OH-terminated amorphous SiO₂ (4.1 OH nm⁻²), band of the O-H stretch of OH bonded to Si (2 modes per cell) at the reacting site before the step O-H* + SiMe3Cl → O-SiMe2Cl* + CH4, 1.5 nm² supercell / DFT (PBEsol) (remark: not checked against measurements; one small patch, and a learned potential made the glass) / out-of-plane IR intensity per cell 67 km/mol
otherwise H-covered Si(001)-2×1, band of the Si-Ge stretch of GeH3 bonded to Si (mixed with the motion of the slab's own bonds; 2 modes per cell) at the reacting site after the step Ge2H6(g) → GeH3* + GeH3* (at the two atoms of one dimer (bare Si and bare Si)), 2.4 nm² cell / r2SCAN+rVV10 (remark: not checked against measurements; this method's intensities are noisy on Si and Ge, and weak ones by twofold or more; the product may have lower forms; less sure, as it couples to atoms that were held) / out-of-plane IR intensity per cell 0.1 km/mol
β-Si₃N₄(0001) with 6.0 NH₂/nm² and 6.0 NH/nm², band of the Si-N stretch of NH2 bonded to Hf and Si (mixed with the motion of the slab's own bonds; 4 modes per cell) at the reacting site after the step N-H* + Hf(OMe)4 → N-Hf(OMe)3* + MeOH, 1.5 nm² supercell / r2SCAN+rVV10 (remark: not checked against measurements; the product may have lower forms) / out-of-plane IR intensity per cell 230 km/mol